DFT results

crystal  symmetry  system  method  remark  result
Ca3RhCu  P21/m  -  DFT (PBEsol)  -  density of states within about 0.4 eV of the Fermi level 0.434 states/eV per atom
ordered PtS0.8Se0.6Te0.6  P1  Cl(S) (site 4 of 4), site fraction 1/8  r2SCAN+D3(BJ)  -  density of states within about 0.4 eV of the Fermi level 0.270 states/eV per atom
fluorite plutonia  -  H(i)[0], cell size N_atoms = 24  DFT (PBEsol)  doubtful  density of states within about 0.4 eV of the Fermi level 1.152 states/eV per atom; spin polarisation near the Fermi level 100 %
ZrVMn4  F-43m  -  MS-PBEl  doubtful  density of states within about 0.4 eV of the Fermi level 0.951 states/eV per atom; spin polarisation near the Fermi level 15.15 %; largest spin moment on one atom 2.082 μB